First-principles data

When the reaction Si2H6(g) → SiH3* + SiH3* (dissociative adsorption) at two neighbouring top atoms (bare Si and bare Si) on otherwise H-covered Si(111) (1.15 nm² cell) is calculated with r2SCAN+rVV10 (remark: this method missed its lab check on barriers), the surface reaction barrier from the adsorbed reactant, E_act is 0.55 eV, the ΔE‡ measured from the infinitely separated reactants is 0.25 eV, the activation energy of the reverse reaction is 3.03 eV and the E_a,overall (largest energy increase from any state to a later one) is 0.55 eV. We ran r2SCAN+rVV10 on the reaction H* + H* → H2(g) (recombinative desorption) at facing atoms of two dimer rows (Si-H and Ge-H) on otherwise clean Si(001)-2×1 (2.36 nm² cell) (remark: this method missed its lab check on barriers; a bare dimer is flat rather than buckled in some state; a spin crossing wasn't calculated; a state with two lone dangling bonds may have a lower, spin-polarized form) and found that its E_a is 2.26 eV. We ran HSE06-D3(BJ)//r2SCAN+rVV10 on the etch step (*O)3Si(NH2) + HF(g) + H2O(g) → (*O)3SiF + H2O(g) + NH3(g) (HF replacing NH2, with H2O as the proton's relay) on hydroxylated α-cristobalite SiO2(101) (4.9 OH/nm², single silanols) (1.63 nm² supercell) (remark: r2SCAN+rVV10 missed its lab check on barriers) and found that its E(TS) − E(adsorbed reactants) is 0.63 eV, its transition-state energy minus the sum of the isolated reactant energies is -0.68 eV, its E_a,rev (from adsorbed products) is 1.11 eV and its overall reaction barrier, taken as the greatest climb from any state to a later one on the energy profile including desorption is 1.24 eV. We ran rev-vdW-DF2//r2SCAN+rVV10 on the reaction N-H* + HfCpCl3 → N-Hf(C5H5)Cl2* + HCl (HfCpCl3 = trichloro(cyclopentadienyl)hafnium) on a-Si3N4 slab terminated by NH2 (4.3 nm⁻²) and NH (4.3 nm⁻²) (1.16 nm² surface unit cell) (remark: r2SCAN+rVV10 missed its lab check on barriers; its edge-sharing tetrahedra may be unusually reactive; one patch of a glass that a learned potential made; the slab has a lower form) and found that its E_TS − E_IS, with the adsorbed state as initial state (IS) is 0.78 eV, its transition-state level, with the zero of energy at the separated reactants is -0.50 eV and its largest step barrier relative to a minimum on the path is 0.92 eV.